- Fe1 Mn1 O4 Si1 (Pnma): r²SCAN+U highest magnetic moment on any atom 4.22 μB, saturation magnetisation μ_0M_s 0.00 T, magnetic energy difference ΔE = E_other − EFM (lowest-energy other order) -18 meV per magnetic atom